First-principles data

## Mg3Sn3Sb2I12(11-20) surface (P3m1, #156)
r2SCAN+rVV10 results
γ_surf: 0.29 J m-2

## LaNi4B (P6/mmm), (10-13) surface, no spin
r2SCAN meta-GGA results
γ_surf: 1.81 J m-2

## Ba5Sn2O9(001) surface (C2/m, #12)
r2SCAN meta-GGA results
γ_surf: 0.60 J m-2

## BaHf6N9(001) surface (P2/m, #10)
r2SCAN meta-GGA results
γ_surf: 1.06 J m-2